Simulation summary

Q: What does PET-OMat-S (machine-learned potential) give for the (11-20) surface of GaAlAsBi [R3m] (12.6 Å film)?
A: The surface energy is 0.32 J/m².

Task: estimate the PBEsol result for the (100) surface of CoNbO4 [C2/m] (17.3 Å film) (remark: doubtful: the gap is so narrow that the bands may be crossed or inverted).
Answer: calculated smallest direct gap 0.126 eV

Q: What does WC give for 4H-Ag(0001) surface (t_film = 7.3 Å)?
A: The density of states within about 0.2 eV of the Fermi level is 0.306 states/eV per atom.

Task: estimate the PBE result for a La dopant on a Sr site in monoclinic Sr2HfRuO6 [C2/m, no. 12] (substituted fraction x = 1/8).
Answer: lattice constant a 9.864 Å, lattice constant b 5.701 Å, lattice constant c 5.751 Å, mean distance from the doped site to its 12 nearest neighbours 2.814 Å and change in volume per atom 0.107 %